First-principles data

crystal & space group & theory & DFT bandgap difference (zinc blende minus original structure) [eV] & (V$_{ZB}$ − V$_{initial}$)/V$_{initial}$ [%] \\
\hline
rock-salt LaSb & Fm-3m & the relaxation of a second structure type (r2SCAN+rVV10) & 1.47 & 36.3 \\